When the etch step (*NH)SiF2(CH3) + H2O(g) → *NH2 + SiF2(CH3)(OH)(g) (H2O breaking the last Si-N back bond) on α-cristobalite SiO<sub>2</sub>(101) at a single-silanol coverage of 4.9 groups/nm² (1.63 nm² supercell) is calculated with HSE06-D3(BJ)//r²SCAN+rVV10 with a CCSD(T) cluster correction (remark: not checked against measurements), the energy of adsorption before reaction (negative = favourable) is -0.64 eV, the E<sub>rxn</sub> (non-interacting products minus non-interacting reactants) is -0.18 eV, the reaction energy from separated reactants to adsorbed products is -0.62 eV and the energy required to desorb the volatile reaction product is 0.44 eV. When the reaction AsCl3(g) → AsCl2* + Cl* (dissociative adsorption) at the two atoms of one dimer (bare Ge and bare Ge) on otherwise H-saturated Ge(001)(2×1) (surface cell area 2.56 nm²) is calculated with rev-vdW-DF2//r²SCAN+rVV10 (remark: not checked against measurements), the ΔE<sub>ads</sub> before reaction (negative if bound) is -0.56 eV and the energy of the product relative to the separated reactants is -2.08 eV. We ran HSE06-D3(BJ)//r²SCAN+rVV10 on the etch step *Si + *NH2 + HBr(g) → *Si-Br + NH3(g) (HBr turning NH2 into NH3; once the site has reacted with 2 HBr) on uncovered (0001) surface of beta-phase Si<sub>3</sub>N<sub>4</sub> (1.50 nm² supercell) (remark: not checked against measurements; the surface is metastable, as it has a lower form) and found that its energy of adsorption before reaction (negative = favourable) is -0.95 eV and its reaction energy from separated reactants to adsorbed products is -2.37 eV.